DFT results

As measured, SiO2 (amorphous) has an electron mass of 0.5 m_e (film, tunnelling effective mass, thermally grown thin oxide, Fowler-Nordheim tunnelling). GLLB-SC gives α-quartz silicon(IV) oxide in No. 154 (P = 20 GPa) a me* of 0.49 m_0.
DFT (PBE) gives monoclinic scandium orthoaluminate in No. 15 (P = 12 GPa) a me* of 2.19 m_0.
DFT-LDA predicts that monoclinic LuInTa₂O₈ in No. 3 ((001)-plane biaxial strain: -1.5%) has a me* of 2.15 m_0.
DFT (PBEsol) gives monoclinic ZnGa₂Se₂Te₂ in No. 5 a me* of 0.19 m_0.
BLYP gives rhombohedral KBiO₂ in No. 166 a me* of 0.34 m_0.
PBE+D3(BJ) predicts that monoclinic ordered Sn₀.₅Ge₀.₅S₂ in No. 10 (remark: doubtful) has a me* of 0.50 m_0.
DFT (PBE) predicts that SrPbTi2O6 in P4/mmm (on the lattice of SrPbSn2O6) (remark: doubtful) has a me* of 0.69 m_0.
DFT (PBEsol) predicts that monoclinic Zn₂Te₃O₈ in No. 15 ((001)-plane biaxial strain: +2%) has a me* of 1.13 m_0.